r²SCAN predicts that a-InGaZnO (In:Ga:Zn = 1:3:2) with one O atom replaced by N (O site, d(O–Ga) = 1.86, 1.87, 2.19 Å and d(O–In) = 2.30 Å in the defect-free cell) (remark: a learned potential made the glass; not checked against measurements, and a related check on crystals missed; a single hole may be bound too weakly; one site in one model; includes a lasting rearrangement of the glass) has a donor ionization energy (+/0) of 0.58 eV and an ε(+/0) − Ev of 1.04 eV.
transition-state theory on HSE06-D3(BJ)//r2SCAN+rVV10 gives the reaction Si-H* + BuSH → Si-SBu* + H2 (BuSH = butanethiol) on Si-H-terminated α-cristobalite SiO2(101) (4.9 groups/nm²) (1.63 nm² periodic slab, gas held at 10 Pa) (remark: r2SCAN+rVV10 missed its lab check on sticking probabilities) an activation energy for reaction out of the adsorbed state from the Arrhenius equation at 250 °C of 1.94 eV, a log10(k/s⁻¹) from the adsorbed state at 250 °C of -7.0, a decadic logarithm of the reverse reaction rate constant, k in s⁻¹, at 250 °C of -14.4 and a log10 of the reaction probability per impingement at T = 250 °C of -19.9.
optB88-vdW//rev-vdW-DF2 predicts that acac ligand fragmentation (acac* → CH3C(O)CHC(CH2)O* + H*) on Ni(111) (acac: acetylacetonate) (remark: the same calculation in rev-vdW-DF2 missed its lab check) has an Ea from the adsorbed reactant of 0.74 eV.
PBE0-D3(BJ)//ωB97X-D3(BJ) gives the reactant complex of the gas-phase abstraction Ru(EtCp)(dmpd) + OH → Ru(cyclo[C(CH2CH2)CHCHCHCH])(dmpd) + H2O (doublet; dmpd: 2,4-dimethylpentadienyl) (remark: not checked against measurements) an enthalpy change from the free reactants at 298 K of -126.1 kJ/mol.
r²SCAN predicts that AlN, layered hexagonal, buckling suppressed by constraint, B dopant on 16.7% of cation sites (epitaxially strained to the (0001) plane of the wurtzite phase at +3% biaxial strain, single Al40B8N48 SQS) (remark: not checked against measurements) has a relative energy with respect to the wurtzite film of 255.3 meV per formula unit.
r²SCAN gives the F_{i} defect in NiSi (Pnma) (another low site, F takes a site of Si and pushes that atom out, F next to 1 Si and 2 Ni, host Si displaced off the lattice sites, 0.64 Å from the nearest ideal Si site) a shortest F-Si interatomic distance of 1.68 Å and a shortest F-Ni interatomic distance of 2.04 Å.
r2SCAN+rVV10 gives the reaction [C2H5O]* + Hf(MeCp)2Me(OMe) → Me* + [C2H5O]Hf(MeCp)2(OMe) (Hf(MeCp)2Me(OMe) = methoxo(methyl)bis(methylcyclopentadienyl)hafnium) at a full inhibitor layer of ethanol (bound by EtOH → C2H5O* + ½ H2; 5.7 per nm²), less one molecule per cell, on bare Ru(0001) (1.57 nm² cell) (remark: not checked against measurements; the separated products may be too high) an overall reaction energy, separated reactants to separated products of 0.36 eV.
binary-encounter-Bethe (BEB) theory on Hartree-Fock orbitals with an ωB97M-V threshold gives gaseous WCl5(OiPr) (name: pentachloro(isopropoxo)tungsten) (remark: not checked against measurements; Hartree-Fock's electronic state may differ from DFT's) a Maxwellian EII rate coefficient at kT_e = 2 eV of 4.3e-16 m³/s, a Maxwellian EII rate coefficient at kT_e = 3 eV of 4.2e-15 m³/s, a Maxwellian EII rate coefficient at kT_e = 5 eV of 3.2e-14 m³/s and a Maxwellian EII rate coefficient at kT_e = 10 eV of 1.8e-13 m³/s.
PBE0-D3(BJ)//ωB97X-D3(BJ) predicts that gaseous HfCl3 (name: hafnium trichloride) (remark: not checked against measurements) has a vertical ionization energy of 8.06 eV, a first adiabatic ionization energy of 7.75 eV, a vertical electron affinity of 1.19 eV, an adiabatic electron affinity (EA_a) of 1.20 eV and an anion vertical electron detachment energy (VEDE) of 1.32 eV.
CCSD(T)//ωB97X-D3(BJ) predicts that gaseous CoCp(CO)2 (name: dicarbonyl(cyclopentadienyl)cobalt) (remark: not checked against measurements) has an adiabatic electron affinity (EA_a) of 0.24 eV and an anion vertical electron detachment energy (VEDE) of 1.05 eV.
rev-vdW-DF2 predicts that the reaction NH2NH* → NH2N* + H* on Cu(111) (remark: not checked against measurements) has a ΔE of reaction with adsorbates at infinite separation of 0.61 eV.
rev-vdW-DF2//r2SCAN+rVV10 gives the etch step *HfCl2 + *O + HF(g) + H2O(g) → *HfCl2-F + *O-H + H2O(g) (HF splitting its H-F bond over HfCl2 and O, with H2O as the proton's relay) on chlorinated monoclinic HfO2(-111), with 2.3 terminal Cl and 6.9 bridging Cl per nm² (at a site where one Hf atom starts bonded to O at 1.98, O at 2.03, O at 2.06, O at 2.17, O at 2.31, Cl at 2.42, Cl at 2.73 Å, 1.31 nm² cell) (remark: not checked against measurements; a better way to the gas may need less; includes the strain of a crowded layer) an E_des of the gaseous product of 0.62 eV.
r2SCAN-D4//ωB97X-D3(BJ) predicts that the gas-phase dissociative ionization e⁻ + Si(CH2tBu)Cl3 → SiCl3 + CH2tBu⁺ (rearranged) + 2 e⁻ (remark: not checked against measurements) has a reaction threshold energy from thermochemistry at 0 K of 9.96 eV.
r²SCAN predicts that a Zn atom (bonded to 5 O; to 4 O without the defect; 3.00 Å from the defect) at an O vacancy holding one H (charge -1; as H on metal; the missing O was bonded to 3 In and 1 Zn; nearest metals Ga at 1.6 Å, In at 1.7 Å, In at 2.4 Å, Zn at 3.0 Å and In at 3.6 Å) in non-crystalline In–Ga–Zn oxide with [In]:[Ga]:[Zn] = 2:1:1 (remark: not checked against measurements; a learned potential made the glass; metals trap two of the electrons, and in HSE06 such forms are almost never as stable as charge +1; without the cell's charged background, about 0.2 eV higher per unit of positive charge; with the core hole its sign may differ) has a Zn 1s binding energy shift in the initial-state approximation, relative to the Zn mean in the pristine film of -0.43 eV and a ΔEB(Zn 1s, initial state) with respect to the same site in the defect-free cell of -0.26 eV.
r2SCAN+rVV10 gives Mo(CO)6 adsorbed on a full inhibitor layer of hexafluoroacetylacetone (enol) (bound by Hhfac + OH* → C5HO2F6* + H2O; 2.7 per nm²), less one molecule per cell, on amorphous Al2O3 with 7.2 OH/nm² (1.11 nm² of surface per supercell) (remark: not checked against measurements; one patch of a glass that a learned potential made; the slab has a lower form) a molecular adsorption energy, E(surface + molecule) − E(surface) − E(molecule) of -0.61 eV.
r2SCAN with HSE06 band edges predicts that Ta on La's site in hexagonal La2O3 (P-3m1) (remark: spin-orbit coupling matters here, and is left out; less sure for a partly filled d or f shell; r2SCAN misplaces the host's 4f levels; a charge may not be stable; the host's gap may be too narrow) has an ε(2+/+) − Ev of 4.22 eV, an Ec − ε(2+/+) of 1.07 eV, an ε(+/0) − Ev of 4.33 eV, a donor ionization energy (+/0) of 0.96 eV, an ε(2-/3-) − Ev of 4.75 eV and an Ec − ε(2-/3-) of 0.53 eV.